{"formula": "Cl₂Li₄O", "sg": "I4/mmm", "xc": "G0W0 with the Bethe-Salpeter equation (from r²SCAN)", "energy of the lowest-lying direct excitonic state at the G₀W₀+BSE level [eV]": 7.70, "calculated exciton binding energy included in the optical gap [eV]": 0.91}
{"formula": "GeLi₅Mg₃N₅", "sg": "P1", "xc": "G0W0 with the Wannier-Mott model (from r²SCAN)", "energy of the lowest-lying direct excitonic state at the G₀W₀+BSE level [eV]": 3.96}
{"formula": "calcium stannate (CaSnO₃)", "sg": "R-3", "xc": "G0W0 with the Bethe-Salpeter equation (from r²SCAN)", "energy of the lowest-lying direct excitonic state at the G₀W₀+BSE level [eV]": 5.33, "calculated exciton binding energy included in the optical gap [eV]": 0.50}
{"formula": "FNbO₃Sn", "sg": "Pna2₁", "xc": "G0W0 with the Bethe-Salpeter equation (from r²SCAN)", "energy of the lowest-lying direct excitonic state at the G₀W₀+BSE level [eV]": 4.27, "calculated exciton binding energy included in the optical gap [eV]": 0.85}
{"formula": "calcite-type aluminum orthoborate", "xc": "G0W0 with the Bethe-Salpeter equation (from r²SCAN)", "energy of the lowest-lying direct excitonic state at the G₀W₀+BSE level [eV]": 8.28, "calculated exciton binding energy included in the optical gap [eV]": 1.33}
{"formula": "vanadium pentoxide (V₂O₅)", "sg": "Pnma", "xc": "G0W0 with the Bethe-Salpeter equation (from r²SCAN)", "energy of the lowest-lying direct excitonic state at the G₀W₀+BSE level [eV]": 2.63, "calculated exciton binding energy included in the optical gap [eV]": 1.22}
{"formula": "O₅PdTe₂", "sg": "P-42₁m", "xc": "G0W0 with the Bethe-Salpeter equation (from r²SCAN)", "energy of the lowest-lying direct excitonic state at the G₀W₀+BSE level [eV]": 2.35}
{"formula": "rhombohedral cesium germanium bromide", "xc": "G0W0 with the Wannier-Mott model (from r²SCAN)", "energy of the lowest-lying direct excitonic state at the G₀W₀+BSE level [eV]": 2.16}